Calculated properties

Ca₂CuAg(013) slab (Amm2, orthorhombic), slab: large by RPBE -> H adsorption energy (RPBE) -0.499 eV
FeCo₂Sn₃(010) slab (Pmma, orthorhombic) by RPBE -> H adsorption energy (RPBE) -0.48 eV, ΔE_ads(OH) at the RPBE level -0.12 eV, ΔE(*H) − ΔE(*OH) (GGA-RPBE) -0.37 eV
MoIr₃(0001) slab (P6₃/mmc, hexagonal) by RPBE -> H adsorption energy (RPBE) -0.41 eV, ΔE_ads(OH) at the RPBE level -0.15 eV, ΔE(*H) − ΔE(*OH) (GGA-RPBE) -0.26 eV
Ca₃Zn₂Sn₃(010) slab (Cmcm, orthorhombic) by RPBE -> H adsorption energy (RPBE) 0.13 eV, ΔE_ads(OH) at the RPBE level -1.18 eV, ΔE(*H) − ΔE(*OH) (GGA-RPBE) 1.31 eV